{"formula": "EuIr2Ga2", "sg": "#139", "xc": "DFT (r2SCAN)", "heat of formation [eV atom⁻¹]": -0.70}
{"formula": "LiTiPtGa", "sg": "#216", "xc": "DFT (r2SCAN)", "heat of formation [eV atom⁻¹]": -0.87}